crystal & symmetry & system & functional & remark & result \\
\hline
Ba₃Al₄ & #71 & (010) slab, 12.7 Å thick film & HSE06 & - & DOS within ~0.2 eV of EF 0.668 states/eV per atom \\
UCuC₂ & #129 & - & GGA-PBEsol & - & DOS within ~0.2 eV of EF 0.790 states/eV per atom; spin polarisation near the Fermi level 51.21 %; largest single-site spin moment (m_max) 0.586 Bohr magnetons \\
IrPtGe₄ & - & film with its surfaces parallel to the (110) planes, approx. thickness 8 Å, Ru instead of the outermost Ir & HSE06 & - & DOS within ~0.2 eV of EF 0.432 states/eV per atom \\
YNbSn & #129 & (100) slab, 6.2 Å thick film & HSE06 & doubtful & DOS within ~0.2 eV of EF 0.832 states/eV per atom \\
ordered Hf₁.₅Zr₀.₅CN & #12 & (010) slab, 8.1 Å thick film & HSE06 & - & DOS within ~0.2 eV of EF 0.261 states/eV per atom \\
YPt₂Sn & #194 & - & r2SCAN+rVV10+SOC & - & DOS within ~0.2 eV of EF 0.415 states/eV per atom \\
Fe₃Ga₂ & #166 & (11-20) slab, 6.1 Å thick film & r²SCAN & - & DOS within ~0.2 eV of EF 0.531 states/eV per atom; spin polarisation near the Fermi level -28.62 %; largest single-site spin moment (m_max) 2.825 Bohr magnetons \\
TiNb & #221 & (110) slab, 18.2 Å thick film & GGA-PBEsol & - & DOS within ~0.2 eV of EF 1.790 states/eV per atom \\